First-principles data

According to r²SCAN, a (1 3 0)-oriented surface of Ti4ZnN2 in Cmcm, orthorhombic has a surface energy of 1.9 J/m².

At the HSE06 level, Sm2MgZrO6 in P21/c, monoclinic shows a formation energy of -3.4 eV per atom.

According to r2SCAN+rVV10, MgZnHfS4 in P4122, tetragonal has a magnetic moment of 0.0 μB per atom.

At the r²SCAN level, a neutral Bi vacancy in Bi2NiO4 in P42/mbc shows a change of the net moment by a vacancy of 1 μB.

According to r²SCAN, CoIr2 in P63/mmc, hexagonal has a largest atomic moment of 2.08 μB, a magnetisation of 0.00 T, a size of the spin polarisation at Fermi level of 0.00 % and a lead of parallel spins over the best other order of -87 meV per magnetic atom.

At the r2SCAN+rVV10 level, the (111) surface of LiRuZnSb in F-43m shows a surface energy of 0.9 J/m².

At the r2SCAN+rVV10 level, the (100) surface of B2AsP in I-42d shows an ionization energy of 5.3 eV.

At the r²SCAN level, the (102) surface of Li10Lu10O19 in C2 shows a surface energy of 1.0 J/m².

According to r2SCAN+rVV10, TiSn7O16 in C2, monoclinic has a formation energy of -2.1 eV per atom.

According to a learned potential (on structures that it relaxed and DFT didn't), Ca3Zn3Te2O12 in Ia-3d (ion: O, by: vacancy, directions: 1) has a migration barrier for O by vacancies along the easiest path, by a learned potential of 1.63 eV.

At the derived from HSE06, and from the study of doping limits (r2SCAN, against HSE06's band edges) level, NaAg2Mg2Ga3S8 in P2, monoclinic shows a span between the two doping limits of 0.48 eV.

At the RPBE level, Cs11Sb3O13 in P1, triclinic (compare: mixture) shows a band gap in RPBE of 0.94 eV.

According to r2SCAN+U, BaCaF4 in I41/amd has a formation energy of -4.2 eV per atom.

At the r²SCAN level, a (0001)-oriented surface of Zr15WO9N16 in R3, rhombohedral shows a surface energy of 1.3 J/m².

According to PBEsol, RbTiTe2 in R-3m, rhombohedral (remark: the magnetic order is undecided) has a magnetic moment of 0.0 μB per atom.

According to r²SCAN, ScHfSi in P4/nmm has a magnetic moment of 0.0 μB per atom.

At the r2SCAN+D4 level, Y2O2Te in I4/mmm, tetragonal shows a formation energy of -3.3 eV per atom.

According to HSE06, Rb7SrCe3GdS12 in P2 has a calculated band gap of 2.1 eV.

According to r²SCAN, SrBeBiH in P3m1, trigonal has a formation energy of -0.6 eV per atom.

At the r²SCAN level, ScZrC in Pmmn shows a shear modulus of 73 GPa and a Young's modulus of 180 GPa.

According to r2SCANh, Ti15TeO32 in Cm, monoclinic has a formation energy of -3.2 eV per atom.

At the r2SCAN+rVV10 level, LaGeO2N in C2/c, monoclinic shows a hole self-trapping energy of 0.48 eV and a depth of the self-trapped hole's level of 1.24 eV.

According to an estimate of Ce³⁺'s light (r2SCAN+U ΔSCF and a learned potential's force constants), Cs2NaGdHF5 in I4mm, tetragonal has an estimated Stokes shift of Ce³⁺ of 0.31 eV and an estimated width of each of Ce³⁺'s two emission bands at 300 K of 259 meV.

At the r2SCAN+rVV10 level, Va(Se)^× in Li10Ca2Te3Se4 in P-3m1, trigonal (Se-rich) shows a formation energy of 5.0 eV.